DFT results

LaYRuCu (F-43m) | DFT (PBEsol) | DOS near EF (about ±0.2 eV): 0.666 states/eV per atom | Fermi-surface average of vF: 4.603 10⁵ m/s | isotropic shear modulus μ (Hill approximation): 24.74 GPa | polycrystalline Young's modulus (Hill): 68.05 GPa | elastic tensor component C11: 131.0 GPa | elastic tensor component C12: 70.90 GPa
Pd7CuAs2 (I4/mmm) | HSE06 hybrid DFT | DOS near EF (about ±0.2 eV): 0.349 states/eV per atom
HfGaAl (001) (P4/nmm), thickness t = 14.0 Å | r2SCAN meta-GGA | DOS near EF (about ±0.2 eV): 0.511 states/eV per atom
Fr2WOCl5 (100) (I4mm), thickness t = 10.7 Å | DFT (PBEsol) | DOS near EF (about ±0.2 eV): 0.519 states/eV per atom